Computed values

We ran DD-PBE0 on HSE06 geometries on osmium replacing aluminum in AlN (charge +3, spin 1, about C3v symmetry, nucleus: Al with 4 N at 1.85 to 2.00 Å, 3.21 Å from the atom with the most spin, mean of 6 alike) and found that its ²⁷Al CQ is 12.3 MHz and its spin-up minus spin-down electron count in the atom's Voronoi cell is 0.010 electrons.